First-principles data

formula & symmetry & functional & result \\
\hline
La$_{4}$MgTi$_{3}$O$_{12}$ & P$\bar{1}$, triclinic & r2SCAN & mean atomic volume 12 Å3/atom \\
BaMnPF & P4/nmm & r2SCAN & mass per unit volume 4.87 g/cc; energy relative to competing phases -18 meV/atom; cohesive energy 4.63 eV/atom \\
Ag$_{2}$BeSnSe$_{4}$ & I$\bar{4}$, tetragonal & an optimally tuned hybrid with spin-orbit coupling & theoretical E$_{gap}$ 1.7 eV \\
MgNi$_{3}$Si$_{2}$ & P6$_{3}$/mmc, hexagonal & PBEsol & formation energy per atom -0.5 eV/atom \\